Task: estimate the DFT-r2SCAN result for tetragonal AcIrSbO [P4/nmm].
Answer: Vzz(Ir) 0.81 ×10²¹ V/m², Ir-site field-gradient asymmetry parameter 0.00, Ir quadrupolar coupling magnitude 15.9 MHz and highest Ir NQR frequency 7.96 MHz

Q: What does HSE06+SOC give for tetragonal AgCuIn2Se4 [I-42m]?
A: The intrinsic carrier density at 300 K is 3.7e+13 per cm³ and the intrinsic carrier density at 600 K is 3.8e+16 per cm³.

Task: estimate the r2SCAN+rVV10 and r2SCAN result for orthorhombic SrCaZnSb2 [Cmc2_1].
Answer: m* (hole polaron) 0.35 m0

Q: What does HSE06+SOC give for holes in the valence band of orthorhombic Pd2As [Cmc2_1]?
A: The S (900 K, doping 1e+20 cm⁻³) is 1 μV/K.

Q: What does DFT-r2SCAN give for an Yb3Si5/InP(110) stack?
A: The specific interface energy γi is -0.19 J/m².

Q: What does vdW-DF3-opt2 give for tetragonal LaAuSb2 [P4/nmm]?
A: The K0 is 71 GPa.

Task: estimate the DD-RSH-CAM result for interstitial H in In2AlSb3 [I-4m2].
Answer: ε(1+/1-) − Ev 0.43 eV and Ec − ε(1+/1-) 0.59 eV

Q: What does DFT-r2SCAN give for orthorhombic MgCd2S3 [Imm2]?
A: The m* (hole polaron) is 1.2 m0.